Relaxed structures from a DFT study of In on Ga's site at the P core of the perfect 60° dislocation in GaP (F-43m)

They can include metastable forms and reference structures, such as a clean host or a free molecule. Learned potentials proposed many of the starting structures, and made any amorphous part.

The defect in the dipole's cell (Ga287InP288, charge -2), relaxed in r2SCAN:
576
Lattice="18.2202 -18.9769 -0.8794 21.7806 18.9769 0.4988 0 0 15.4207" pbc="T T T"
P 23.87 -0.403 -0.198
Ga 26.03 0.463 -0.202
P 22.121 -3.554 0.006
Ga 17.616 -2.765 -0.012
Ga 24.343 -2.745 0.019
P 20.064 -6.717 0.145
Ga 22.282 -5.92 0.128
P 15.467 -3.607 0.068
P 19.826 -16.203 0.194
Ga 15.493 -15.422 0.237
Ga 22.102 -15.408 0.203
P 22.3 -13.032 0.215
Ga 17.86 -12.249 0.241
P 17.903 -9.887 0.244
P 24.616 -9.845 0.224
Ga 20.118 -9.083 0.203
P 26.882 -6.63 0.193
Ga 15.63 -5.956 0.202
P 29.182 -3.277 0.172
P 15.649 -13.061 0.299
Ga 24.565 -12.233 0.25
Ga 26.879 -9.048 0.256
Ga 29.14 -5.727 0.252
P 10.665 -0.662 0.263
Ga 13.516 -9.131 0.358
P 13.466 -6.799 0.359
Ga 11.186 -2.931 0.384
Ga 31.663 -2.643 0.428
P 11.321 -9.913 0.483
Ga 9.105 -6.136 0.586
P 32.391 -0.365 0.568
P 38.913 -0.418 0.609
Ga 34.645 0.404 0.602
P 6.883 -6.785 0.693
P 9.097 -3.846 0.705
Ga 4.986 -2.747 0.841
P 35.063 2.752 0.797
Ga 33.099 6.745 0.929
P 5.527 -0.427 1.029
Ga 1.178 0.423 1
Ga 30.857 3.76 1.01
P 30.88 6.072 1.04
Ga 7.89 0.278 1.065
Ga 28.664 9.876 1.128
P 8.567 2.587 1.214
P 10.885 5.785 1.216
Ga 26.488 6.825 1.223
P 13.134 9.097 1.234
P 26.452 9.148 1.225
P 28.737 2.91 1.307
Ga 10.943 3.322 1.258
P 24.335 5.942 1.328
Ga 13.129 6.671 1.288
P 19.874 9.081 1.334
Ga 15.392 9.882 1.302
Ga 22.092 9.886 1.314
P 22.147 12.25 1.334
P 15.455 12.27 1.296
Ga 17.726 13.038 1.342
Ga 24.362 13.073 1.299
P 15.625 2.733 1.419
Ga 24.484 3.582 1.416
P 17.695 5.918 1.367
Ga 19.915 6.713 1.369
P 17.929 15.404 1.39
P 24.536 15.429 1.37
Ga 20.21 16.217 1.407
P 13.865 -0.509 1.501
P 22.317 2.756 1.476
Ga 17.842 3.546 1.451
Ga 16.014 0.373 1.6
P 20.515 -0.418 1.682
Ga 22.686 0.404 1.678
P 27.199 -0.329 1.756
P 18.754 -3.57 1.936
Ga 20.942 -2.764 1.904
P 25.572 -3.504 1.986
Ga 14.347 -2.81 1.978
Ga 27.83 -2.616 2.026
Ga 18.765 -15.403 2.129
Ga 21.189 -12.241 2.144
P 21.239 -9.869 2.134
Ga 23.475 -9.066 2.139
P 16.741 -6.742 2.13
P 23.44 -6.693 2.074
Ga 18.931 -5.93 2.065
Ga 25.679 -5.877 2.098
P 16.532 -16.23 2.156
P 18.949 -13.039 2.163
Ga 14.587 -12.249 2.241
P 27.998 -9.903 2.201
Ga 16.802 -9.095 2.176
P 30.266 -6.599 2.211
P 14.61 -9.906 2.27
Ga 12.37 -6.036 2.303
Ga 32.561 -5.88 2.338
P 12.258 -3.715 2.289
Ga 10.222 -9.164 2.431
P 32.732 -3.505 2.375
Ga 35.075 -2.75 2.442
Ga 29.105 0.787 2.426
P 10.202 -6.858 2.487
P 35.628 -0.424 2.539
Ga 37.887 0.399 2.549
Ga 31.456 0.593 2.488
Ga 5.843 -5.971 2.646
P 5.931 -3.633 2.744
Ga 8.146 -2.988 2.679
Ga 34.073 3.624 2.752
P 34.171 5.958 2.83
P 2.215 -0.393 2.922
P 31.896 2.909 2.873
P 8.766 -0.727 3.013
Ga 4.505 0.414 2.954
P 5.013 2.756 2.988
P 7.467 5.882 3.049
Ga 29.784 6.832 2.982
P 29.77 9.146 3.033
Ga 7.372 3.479 3.054
P 27.572 6.133 3.146
Ga 9.752 6.641 3.121
Ga 12.009 9.945 3.141
P 12.193 2.615 3.216
Ga 27.651 3.829 3.153
P 14.306 5.894 3.238
P 16.521 9.083 3.24
P 23.183 9.093 3.235
Ga 25.375 9.919 3.173
P 25.41 12.26 3.211
Ga 12.625 0.24 3.322
P 25.588 2.784 3.336
Ga 14.422 3.502 3.313
P 21.038 5.923 3.302
Ga 16.546 6.702 3.281
Ga 23.234 6.734 3.256
Ga 18.762 9.871 3.261
P 18.827 12.242 3.27
Ga 21.067 13.046 3.27
P 21.266 15.409 3.327
Ga 23.512 16.245 3.312
P 19.002 2.753 3.403
Ga 21.194 3.559 3.387
P 17.191 -0.423 3.574
P 23.798 -0.41 3.645
Ga 19.367 0.397 3.577
Ga 25.958 0.417 3.604
Ga 17.617 -2.765 3.843
P 15.468 -3.605 3.924
P 22.11 -3.56 3.862
Ga 24.327 -2.742 3.866
P 19.852 -16.205 4.04
Ga 22.14 -15.408 4.04
P 20.06 -6.721 4.001
P 26.881 -6.631 4.047
Ga 22.275 -5.922 3.985
P 29.177 -3.26 4.022
Ga 15.485 -15.424 4.096
P 22.299 -13.034 4.07
Ga 24.571 -12.267 4.09
Ga 17.856 -12.25 4.098
P 17.9 -9.888 4.1
P 24.621 -9.869 4.069
Ga 20.114 -9.086 4.058
Ga 26.876 -9.052 4.109
Ga 15.632 -5.954 4.057
Ga 29.135 -5.713 4.107
P 10.668 -0.666 4.124
P 15.646 -13.063 4.154
Ga 13.52 -9.125 4.212
P 13.468 -6.795 4.214
Ga 11.19 -2.935 4.24
P 11.326 -9.901 4.335
Ga 31.663 -2.596 4.288
Ga 9.108 -6.142 4.444
P 6.883 -6.784 4.55
P 38.911 -0.418 4.476
P 32.335 -0.312 4.459
Ga 34.593 0.399 4.473
P 9.103 -3.855 4.564
Ga 4.985 -2.747 4.696
P 35.059 2.745 4.651
Ga 30.869 3.799 4.82
Ga 33.106 6.76 4.774
P 5.524 -0.426 4.886
Ga 7.871 0.298 4.902
Ga 1.181 0.424 4.857
P 30.886 6.104 4.878
Ga 29.06 0.839 5.013
P 8.491 2.633 4.979
Ga 28.664 9.877 4.985
P 28.682 3.128 5.085
Ga 10.915 3.327 5.094
P 10.882 5.783 5.07
Ga 13.128 6.669 5.142
Ga 26.483 6.835 5.096
P 13.133 9.094 5.089
P 26.45 9.156 5.095
Ga 24.477 3.588 5.238
P 17.697 5.917 5.223
P 24.332 5.948 5.183
Ga 19.917 6.713 5.223
P 19.876 9.081 5.19
Ga 15.391 9.884 5.158
Ga 22.093 9.886 5.17
P 22.148 12.249 5.19
P 15.454 12.272 5.155
Ga 17.725 13.04 5.199
Ga 24.362 13.072 5.155
P 24.536 15.429 5.226
P 15.63 2.732 5.278
P 22.314 2.758 5.332
Ga 17.845 3.546 5.309
P 17.924 15.406 5.251
Ga 20.208 16.217 5.265
P 13.866 -0.511 5.358
P 20.512 -0.416 5.549
Ga 16.015 0.372 5.456
Ga 22.683 0.407 5.542
P 27.13 -0.296 5.582
P 18.753 -3.57 5.793
P 25.571 -3.494 5.831
Ga 14.349 -2.811 5.834
Ga 20.94 -2.761 5.759
P 23.444 -6.698 5.924
Ga 18.929 -5.93 5.92
Ga 25.68 -5.871 5.947
Ga 27.817 -2.577 5.859
P 16.538 -16.232 6.007
Ga 18.779 -15.405 5.975
P 18.949 -13.04 6.017
Ga 21.189 -12.242 5.999
P 21.24 -9.87 5.987
Ga 16.798 -9.097 6.031
Ga 23.48 -9.078 5.986
P 16.74 -6.743 5.985
Ga 14.577 -12.253 6.093
P 14.606 -9.909 6.125
P 27.997 -9.905 6.054
P 30.266 -6.6 6.061
P 12.26 -3.717 6.146
Ga 12.372 -6.037 6.159
Ga 32.558 -5.87 6.195
P 32.719 -3.492 6.235
Ga 10.224 -9.17 6.286
P 10.205 -6.864 6.343
Ga 35.063 -2.747 6.302
Ga 31.141 0.652 6.315
P 35.596 -0.418 6.407
Ga 37.868 0.399 6.412
Ga 5.845 -5.969 6.501
Ga 8.148 -2.976 6.527
P 5.935 -3.629 6.598
Ga 34.043 3.611 6.586
P 31.853 2.904 6.697
P 34.158 5.95 6.677
P 8.768 -0.709 6.85
P 2.215 -0.394 6.78
Ga 4.503 0.415 6.812
P 5.009 2.756 6.847
Ga 29.788 6.828 6.833
Ga 7.361 3.48 6.884
P 7.465 5.88 6.905
P 29.77 9.141 6.89
Ga 27.63 3.808 7.012
P 27.578 6.119 7.019
Ga 9.75 6.639 6.976
Ga 12.008 9.944 6.995
Ga 25.374 9.926 7.037
P 12.177 2.615 7.057
P 14.305 5.893 7.092
Ga 16.546 6.7 7.136
Ga 23.232 6.735 7.112
P 16.521 9.082 7.095
P 23.185 9.094 7.093
Ga 18.763 9.87 7.117
P 18.827 12.24 7.125
P 25.411 12.265 7.071
Ga 21.068 13.044 7.126
Ga 12.623 0.242 7.176
P 25.559 2.819 7.194
Ga 14.414 3.501 7.162
Ga 21.196 3.562 7.242
P 21.037 5.925 7.159
P 21.266 15.407 7.183
Ga 23.512 16.243 7.169
P 19.006 2.752 7.261
P 17.19 -0.424 7.432
Ga 19.364 0.397 7.438
Ga 25.989 0.489 7.438
P 23.841 -0.393 7.508
P 22.118 -3.552 7.714
Ga 17.617 -2.766 7.7
Ga 24.336 -2.733 7.713
Ga 22.279 -5.917 7.832
P 15.469 -3.607 7.781
P 19.85 -16.205 7.895
Ga 15.473 -15.425 7.937
Ga 22.139 -15.408 7.898
P 22.298 -13.034 7.926
Ga 17.854 -12.25 7.949
Ga 24.571 -12.268 7.946
P 24.62 -9.87 7.923
Ga 20.115 -9.084 7.911
P 20.063 -6.717 7.855
P 26.879 -6.634 7.897
Ga 15.631 -5.956 7.913
P 29.162 -3.272 7.863
P 15.64 -13.063 8.006
P 17.9 -9.887 7.953
Ga 26.876 -9.055 7.962
Ga 29.132 -5.724 7.954
P 10.665 -0.662 7.975
Ga 13.518 -9.128 8.067
P 13.468 -6.798 8.071
Ga 11.188 -2.932 8.094
Ga 31.621 -2.596 8.143
P 11.325 -9.907 8.192
Ga 9.108 -6.143 8.295
P 38.907 -0.419 8.328
P 32.18 -0.267 8.259
Ga 34.505 0.417 8.308
P 6.884 -6.786 8.405
P 9.102 -3.855 8.41
P 35.036 2.751 8.493
Ga 4.987 -2.749 8.55
Ga 33.107 6.753 8.627
P 5.527 -0.428 8.74
Ga 7.871 0.297 8.748
Ga 1.179 0.425 8.711
Ga 30.895 3.79 8.653
P 30.886 6.094 8.733
P 8.492 2.632 8.799
Ga 28.666 9.875 8.841
P 28.725 3.044 8.901
Ga 10.915 3.326 8.943
P 10.881 5.783 8.925
P 13.133 9.094 8.942
P 24.331 5.955 9.045
Ga 13.128 6.669 8.996
Ga 26.486 6.834 8.956
P 19.876 9.08 9.046
P 26.452 9.155 8.956
Ga 15.391 9.884 9.012
Ga 22.094 9.884 9.027
P 22.149 12.247 9.045
P 15.454 12.273 9.007
Ga 24.363 13.071 9.014
P 15.632 2.731 9.127
Ga 24.465 3.601 9.109
P 17.697 5.916 9.078
Ga 19.916 6.713 9.081
Ga 17.725 13.039 9.053
P 17.924 15.405 9.103
P 24.539 15.427 9.082
Ga 20.207 16.215 9.118
P 13.865 -0.512 9.212
P 22.311 2.758 9.192
Ga 17.847 3.546 9.162
Ga 16.014 0.371 9.313
P 20.521 -0.416 9.406
P 27.15 -0.33 9.42
Ga 22.694 0.409 9.393
P 18.757 -3.569 9.649
Ga 20.945 -2.762 9.615
Ga 29.065 0.878 9.615
P 25.574 -3.497 9.686
Ga 14.347 -2.812 9.689
Ga 27.835 -2.632 9.727
Ga 18.757 -15.404 9.818
P 21.239 -9.867 9.841
Ga 23.476 -9.064 9.833
P 16.742 -6.742 9.841
P 23.443 -6.688 9.775
Ga 18.932 -5.929 9.775
Ga 25.684 -5.876 9.8
P 16.517 -16.231 9.852
P 18.945 -13.039 9.869
Ga 14.585 -12.249 9.949
Ga 21.187 -12.24 9.853
P 27.998 -9.903 9.908
Ga 16.802 -9.096 9.887
P 30.266 -6.6 9.913
P 14.609 -9.906 9.981
Ga 12.369 -6.037 10.014
Ga 32.558 -5.869 10.043
P 12.257 -3.717 10.001
Ga 10.223 -9.169 10.143
P 32.717 -3.484 10.075
Ga 35.062 -2.744 10.15
P 10.201 -6.861 10.2
P 35.558 -0.408 10.231
Ga 37.846 0.401 10.248
Ga 31.358 0.672 10.293
Ga 5.844 -5.973 10.357
Ga 8.15 -2.989 10.375
Ga 34.078 3.628 10.448
P 5.935 -3.634 10.452
P 34.165 5.961 10.536
P 2.222 -0.395 10.628
P 31.88 2.95 10.564
P 8.771 -0.728 10.684
Ga 4.508 0.414 10.665
P 5.013 2.756 10.703
Ga 7.372 3.478 10.712
Ga 29.8 6.821 10.692
P 29.771 9.135 10.745
P 7.467 5.881 10.761
Ga 9.752 6.64 10.831
Ga 12.01 9.943 10.849
P 12.194 2.615 10.9
Ga 27.658 3.769 10.861
P 14.305 5.893 10.946
P 27.598 6.083 10.861
P 16.522 9.081 10.947
Ga 25.377 9.916 10.899
P 25.411 12.258 10.929
Ga 12.623 0.24 11.029
P 25.573 2.808 11.045
Ga 14.422 3.502 11.011
P 21.038 5.923 11.017
Ga 16.545 6.7 10.99
Ga 23.232 6.736 10.975
P 23.184 9.093 10.951
Ga 18.762 9.869 10.97
P 18.829 12.239 10.978
Ga 21.068 13.043 10.98
P 21.269 15.405 11.034
Ga 23.513 16.244 11.022
P 19.004 2.752 11.119
Ga 21.196 3.56 11.105
P 17.193 -0.423 11.288
Ga 19.37 0.397 11.294
Ga 25.999 0.482 11.316
P 23.857 -0.404 11.36
P 15.468 -3.606 11.635
P 22.122 -3.553 11.571
Ga 17.618 -2.765 11.555
Ga 24.344 -2.745 11.577
P 19.824 -16.204 11.735
Ga 22.1 -15.407 11.731
P 20.065 -6.717 11.711
Ga 22.282 -5.92 11.691
P 29.173 -3.279 11.731
Ga 15.485 -15.422 11.8
P 22.299 -13.032 11.78
Ga 17.857 -12.25 11.806
Ga 24.565 -12.232 11.784
P 17.902 -9.887 11.809
P 24.616 -9.844 11.768
Ga 20.117 -9.083 11.768
Ga 26.88 -9.049 11.815
P 26.882 -6.63 11.753
Ga 15.631 -5.955 11.768
Ga 29.139 -5.733 11.812
P 10.661 -0.664 11.822
P 15.643 -13.061 11.864
Ga 13.518 -9.128 11.924
P 13.467 -6.798 11.925
Ga 11.186 -2.933 11.949
P 11.324 -9.907 12.048
Ga 31.64 -2.624 12.003
Ga 9.105 -6.139 12.155
P 38.908 -0.419 12.159
P 32.266 -0.308 12.19
Ga 34.57 0.418 12.186
P 6.883 -6.792 12.261
P 9.097 -3.849 12.272
Ga 4.987 -2.748 12.403
P 35.047 2.757 12.36
Ga 1.176 0.423 12.55
Ga 30.895 3.785 12.542
Ga 33.109 6.753 12.489
P 5.527 -0.43 12.596
Ga 7.886 0.271 12.585
P 8.568 2.579 12.56
P 30.887 6.09 12.598
Ga 28.667 9.868 12.698
P 28.735 3.01 12.778
Ga 10.942 3.324 12.783
P 10.883 5.785 12.78
Ga 26.506 6.79 12.817
P 13.134 9.095 12.797
P 26.46 9.123 12.808
P 17.694 5.917 12.933
P 24.338 5.944 12.9
Ga 13.128 6.67 12.851
Ga 19.913 6.713 12.936
P 19.873 9.08 12.901
Ga 15.392 9.882 12.863
Ga 22.09 9.886 12.882
P 22.147 12.249 12.901
P 15.456 12.27 12.854
Ga 17.726 13.038 12.904
Ga 24.36 13.076 12.865
P 17.927 15.405 12.948
P 24.537 15.43 12.936
P 15.624 2.732 12.985
P 22.325 2.754 13.047
Ga 17.841 3.545 13.019
Ga 24.486 3.59 12.98
Ga 20.209 16.215 12.967
P 13.861 -0.511 13.067
Ga 16.01 0.372 13.165
P 20.534 -0.414 13.258
P 27.171 -0.332 13.295
Ga 22.712 0.406 13.257
P 18.758 -3.568 13.503
P 25.579 -3.499 13.548
Ga 14.345 -2.811 13.544
Ga 20.947 -2.762 13.472
Ga 29.1 0.85 13.548
P 23.446 -6.692 13.635
Ga 18.932 -5.928 13.631
Ga 27.843 -2.638 13.599
P 16.537 -16.228 13.712
Ga 18.775 -15.402 13.683
P 18.951 -13.038 13.726
Ga 21.19 -12.239 13.708
P 21.242 -9.867 13.698
Ga 16.802 -9.095 13.742
Ga 23.48 -9.071 13.697
P 16.743 -6.742 13.696
Ga 25.687 -5.878 13.661
Ga 14.586 -12.249 13.808
P 14.609 -9.906 13.837
P 28.01 -9.88 13.765
P 30.273 -6.596 13.773
Ga 12.368 -6.038 13.869
Ga 32.567 -5.882 13.896
P 12.255 -3.717 13.855
P 32.738 -3.508 13.928
Ga 10.221 -9.172 14
Ga 35.08 -2.752 14.004
P 10.2 -6.864 14.055
P 35.634 -0.423 14.079
Ga 37.895 0.401 14.098
Ga 5.844 -5.969 14.21
Ga 8.145 -2.97 14.239
Ga 31.401 0.666 14.185
P 5.934 -3.629 14.308
Ga 34.078 3.628 14.318
P 31.882 2.95 14.447
P 34.166 5.961 14.398
P 2.192 -0.406 14.481
Ga 4.471 0.38 14.518
P 8.766 -0.7 14.562
P 4.875 2.715 14.553
In 7.351 3.475 14.591
P 7.475 6.017 14.615
Ga 29.797 6.813 14.559
P 29.77 9.129 14.603
P 27.609 6.039 14.73
Ga 9.773 6.674 14.688
Ga 25.374 9.923 14.736
Ga 12.019 9.955 14.705
P 12.177 2.616 14.769
Ga 27.697 3.708 14.799
P 14.303 5.894 14.803
Ga 16.544 6.701 14.846
Ga 23.232 6.732 14.828
P 16.519 9.082 14.803
P 23.184 9.092 14.802
Ga 18.76 9.87 14.826
P 18.825 12.24 14.833
P 25.41 12.263 14.775
Ga 21.064 13.043 14.834
Ga 12.623 0.244 14.887
P 25.586 2.79 14.913
Ga 14.412 3.501 14.872
P 21.037 5.923 14.868
P 21.261 15.405 14.889
Ga 23.503 16.237 14.877
P 19.004 2.752 14.969
Ga 21.196 3.56 14.956
P 17.189 -0.424 15.137
Ga 19.364 0.396 15.141
